At the LAK on r²SCAN geometries level, an H atom (neighbours Zn at 1.65 Å (which has 3 O), Ga at 1.80 Å (4 O); nearest O at 2.48 and 2.53 Å) at an O vacancy holding one H (charge +1; as H on metal; the missing O was bonded to 1 In and 2 Zn; nearest metals Zn at 1.8 Å, In at 2.2 Å, Zn at 2.3 Å, In at 2.8 Å and Ga at 3.1 Å) in a-InGaZnO₄ model prepared by cooling at 270 K/ps (remark: such values missed their lab check, which had only other elements; a learned potential made the glass; includes a lasting rearrangement of the glass) shows a quadrupole coupling C_Q of ²H of 0.072 MHz and a field-gradient asymmetry η of 0.15. At the RPBE//r²SCAN+rVV10 level, the etch step *WF2 + *F → WF3(g) (the W is an adatom, and takes F from the terrace) on W(110) with 3.5 F per nm² on its terrace (1.13 nm² cell) (remark: not checked against measurements; a higher saddle may lie on the way; a lower path may exist) shows an activation barrier of 0.96 eV and a reverse barrier (from the adsorbed products) of 0.09 eV. At the RPBE on r²SCAN geometries level, a Zn atom occupying a Sc lattice site (ZnSc) in Al₃Sc (scandium trialuminide) (Pm-3m, #221) (rich limits set by the pure elements or spontaneous vacancies, ignoring other compounds) (remark: not checked against measurements) shows a solution energy (Al-rich, Zn from bulk Zn) of 0.75 eV and a solution energy (Sc-rich, Zn from bulk Zn) of 2.50 eV. According to PBEsol on r²SCAN geometries, slip by 1/3[-12-10] on (10-10) in Zr (P63/mmc) (under 3% compressive strain along the plane's normal, counting the work against that constant stress) (remark: not checked against measurements) has a unstable stacking fault energy (relaxed only along the normal) of 267 mJ/m².